First-principles data

LaBiAl₂O₆ (P4/mmm) by DFT-LDA -> volume 10.4 A^3/atom